crystal & system & method & remark & reaction energy ΔE of passivation by atom exchange with F2 molecules, for a Fermi level in the middle of the In0.5Ga0.5As band gap (ΔE < 0 if exothermic) [eV] & passivation reaction energy (negative if exothermic) from 2 HF, releasing H2 (Fermi level at mid-gap of In0.5Ga0.5As) [eV] \\
\hline
ordinary As-As bond with 2 additional fluorine atoms close to the interface between an Al2O3 overlayer and As-terminated In0.5Ga0.5As(001) & 1.2 Å into the In0.5Ga0.5As from interface 1, the upper As-terminated (001) face of In0.5Ga0.5As against Al2O3 & HISS & one site in one model; the passivant doesn't stay bonded at the defect; the defect moves or rebonds away from this site; includes a wider rearrangement of the stack; not checked against measurements & -8.60 & -2.52 \\